formula	space group	functional	remark	total magnetic moment per atom [Bohr magnetons per atom]
Cr2Si	Cmcm	DFT (r2SCAN)	-	0.00
Zr2CO2	C2/m	r2SCAN+rVV10	-	0.00
Cu2HgSn2O4	Cm	r2SCAN+rVV10	-	0.00
Ni2MoO6	P1	r2SCAN+U	-	0.00
NiFe3O5F	P21	r2SCAN+U	-	0.00
IrO3F	Imma	r2SCAN+rVV10	the magnetic order is undecided	0.20
CaAl2Se4	R-3m	DFT (r2SCAN)	-	0.00
aluminum phosphate (AlPO4)	Imma	DFT (r2SCAN)	-	0.00
Zr2Zn2Sn	Cm	DFT (r2SCAN)	the magnetic order is undecided	0.01
KFe3	R-3m	DFT (r2SCAN)	-	0.00
YV4S8	P63/mmc	DFT (r2SCAN)	the magnetic order is undecided	0.00
LiNb2O4	Pnnm	DFT (r2SCAN)	the magnetic order is undecided	0.03
ZrTi2Nb	Pmm2	DFT (r2SCAN)	-	0.00
WCr3Pt4	C2/m	DFT (r2SCAN)	-	0.22
LaAuSe	P63/mmc	r2SCAN+rVV10	-	0.00
LiTa3Ir3AlSn2	Imm2	DFT (r2SCAN)	-	0.00
Ni2NbSi	Pmn21	DFT (r2SCAN)	-	0.00
Ti5W	C2/m	DFT-LDA	-	0.00
AuScS2	R-3m	r2SCAN+rVV10	-	0.00
CuNi2PtO5	Cmcm	r2SCAN+U	the magnetic order is undecided	0.00
La2NbO4	P4/mmm	DFT (r2SCAN)	the magnetic order is undecided	0.02
perovskite KVF3	Pm-3m	r2SCAN+U	-	0.00
Cu2WO6	P42/mnm	r2SCAN+U	-	0.00
CuCoF3	P-1	r2SCAN+U	-	0.00
Ru3As2	C2/m	r2SCAN+rVV10	-	0.00
VMo2O5	P-1	r2SCAN+U	-	0.00
HfTaN3	Pcca	DFT (r2SCAN)	-	0.00
Heusler-type trimanganese silicide	-	DFT (r2SCAN)	-	0.25
Co2GaB	P-6m2	DFT (r2SCAN)	-	0.00
FeGa2Sn	P-4	DFT (r2SCAN)	the magnetic order is undecided	0.61
RbLiCl2	P3121	PBE0	-	0.00
W4Ge3	P4/nmm	DFT (r2SCAN)	-	0.00